r2SCAN predicts that Fr2BaCl4 (I4/mmm) has a lowest zone-center optical phonon frequency (negative if imaginary) of -31.93 cm-1, an average electronic part of the relative permittivity of 2.360, a static refractive index n(0) averaged over directions of 1.536 and a birefringence (ne − no) of 0.023. HISS gives SnOs2Ti (Fm-3m, No. 225) a lowest zone-center optical phonon frequency (negative if imaginary) of 193.5 cm-1. PBEsol predicts that TaVIr6Al4 (I4/mmm) has a lowest zone-center optical phonon frequency (negative if imaginary) of 88.72 cm-1. PET-MAD-S 1.6 (machine-learned potential) gives InCuLaSr (F-43m, No. 216) a lowest zone-center optical phonon frequency (negative if imaginary) of 28.28 cm-1. r2SCAN predicts that CuNiIrBa (R3m, No. 160) (+1.6% equibiaxial strain in (0001)) has a lowest zone-center optical phonon frequency (negative if imaginary) of 44.41 cm-1. PBEsol predicts that CdAg2GeSe3Te (Cm, No. 8) has a lowest zone-center optical phonon frequency (negative if imaginary) of 25.38 cm-1. rev-vdW-DF2 gives Mg3Y (Pm-3m) a lowest zone-center optical phonon frequency (negative if imaginary) of 156.9 cm-1. r2SCAN gives SnGeSi2O8 (C2/m) a lowest zone-center optical phonon frequency (negative if imaginary) of 157.3 cm-1, a direction-averaged lattice contribution to the thermal conductivity at room temperature of 24.33 W/(m·K) and an average lattice thermal conductivity of the isotopically pure crystal at room temperature of 25.21 W/(m·K). r2SCAN gives BaMg2Sb2 (I4/mmm) a lowest zone-center optical phonon frequency (negative if imaginary) of 50.11 cm-1, a direction-averaged lattice contribution to the thermal conductivity at room temperature of 1.873 W/(m·K), a lattice thermal conductivity perpendicular to the c axis at room temperature of 2.237 W/(m·K), a κL,c(300 K) of 1.146 W/(m·K) and an average lattice thermal conductivity of the isotopically pure crystal at room temperature of 1.975 W/(m·K). HSE06+D3(BJ) gives TeSe2 (C2) a lowest zone-center optical phonon frequency (negative if imaginary) of 117.2 cm-1. r2SCAN predicts that MoWTaHf (Pmmm, No. 47) has a lowest zone-center optical phonon frequency (negative if imaginary) of 115.1 cm-1, a λep of 0.874 and an electron mean free path at room temperature of 4.131 nm. PBEsol gives V2HfO (Cmmm, No. 65) a lowest zone-center optical phonon frequency (negative if imaginary) of 93.77 cm-1. PBEsol gives GaIn5As6 (P3m1, No. 156) a lowest zone-center optical phonon frequency (negative if imaginary) of 27.86 cm-1, a direction-averaged lattice contribution to the thermal conductivity at room temperature of 13.41 W/(m·K), a lattice thermal conductivity perpendicular to the c axis at room temperature of 14.40 W/(m·K) and an average lattice thermal conductivity of the isotopically pure crystal at room temperature of 13.44 W/(m·K). PBEsol predicts that AlPtTa (Imma, No. 74) has a lowest zone-center optical phonon frequency (negative if imaginary) of 57.28 cm-1. r2SCAN gives Pt2Ir3La (P6/mmm, No. 191) a lowest zone-center optical phonon frequency (negative if imaginary) of 50.43 cm-1. HSE06 predicts that Bi2HfBa (R-3m, No. 166) (+1% equibiaxial strain in (0001)) has a lowest zone-center optical phonon frequency (negative if imaginary) of 69.88 cm-1. HSE12s gives IrLiTl2Cl6 (I4/m, No. 87) a lowest zone-center optical phonon frequency (negative if imaginary) of -95.96 cm-1. rVV10 gives Zr2HfS3Se3 (P3m1, No. 156) (lattice parameters set to TiZr2S3Se3 values) a lowest zone-center optical phonon frequency (negative if imaginary) of 23.47 cm-1. r2SCAN predicts that ZnCdMg2Te4 (P-4m2, No. 115) (at 3 GPa) has a lowest zone-center optical phonon frequency (negative if imaginary) of 29.31 cm-1, an average electronic part of the relative permittivity of 6.164 and a static refractive index n(0) averaged over directions of 2.483. vdW-DF2 gives Hg3As2I2 (C2/m) (at 2 GPa) a lowest zone-center optical phonon frequency (negative if imaginary) of 21.17 cm-1. PBEsol gives Rb3P (P6_3/mmc, No. 194) a lowest zone-center optical phonon frequency (negative if imaginary) of 38.91 cm-1. r2SCAN predicts that AcCsSeTe (R3m, No. 160) (under uniaxial strain of -2.4% in the [0001] direction) has a lowest zone-center optical phonon frequency (negative if imaginary) of 51.12 cm-1. r2SCAN gives AuBiS2 (R-3m) (+1.5% biaxial strain in the (0001) plane) a lowest zone-center optical phonon frequency (negative if imaginary) of 38.58 cm-1, an average electronic part of the relative permittivity of 8.625 and a static refractive index n(0) averaged over directions of 2.937. rVV10 gives PbZr2GeS6Se2 (Cm, No. 8) (-0.5% equibiaxial strain in (100)) a lowest zone-center optical phonon frequency (negative if imaginary) of 25.91 cm-1. PET-OMat-S (machine-learned potential) predicts that Mg4STe3 (P3m1, No. 156) has a lowest zone-center optical phonon frequency (negative if imaginary) of 28.73 cm-1. PBEsol predicts that wurtzite CdO has a lowest zone-center optical phonon frequency (negative if imaginary) of 55.00 cm-1, a direction-averaged lattice contribution to the thermal conductivity at room temperature of 14.14 W/(m·K), a lattice thermal conductivity perpendicular to the c axis at room temperature of 12.04 W/(m·K), a κL,c(300 K) of 18.33 W/(m·K) and an average lattice thermal conductivity of the isotopically pure crystal at room temperature of 14.66 W/(m·K). PET-OMat-S (machine-learned potential) predicts that Pd2NbHf3 (P4mm, No. 99) has a lowest zone-center optical phonon frequency (negative if imaginary) of 58.38 cm-1. rVV10 predicts that TlAuBr4 (C2/m, No. 12) (-1.5% equibiaxial strain in (010)) has a lowest zone-center optical phonon frequency (negative if imaginary) of 37.31 cm-1. PET-MAD-S 1.6 (machine-learned potential) predicts that Mg2AsN3 (Cmc21) has a lowest zone-center optical phonon frequency (negative if imaginary) of 190.5 cm-1, a direction-averaged lattice contribution to the thermal conductivity at room temperature of 39.33 W/(m·K) and an average lattice thermal conductivity of the isotopically pure crystal at room temperature of 40.56 W/(m·K). HSE06 gives AlCa3O (Pm-3m, No. 221) a lowest zone-center optical phonon frequency (negative if imaginary) of 151.4 cm-1. HISS predicts that Zn2Ba3Sb4 (C2/m, No. 12) has a lowest zone-center optical phonon frequency (negative if imaginary) of 49.89 cm-1. MEAM (force field) predicts that hcp Fe (P6_3/mmc, No. 194) has a lowest zone-center optical phonon frequency (negative if imaginary) of 127.3 cm-1.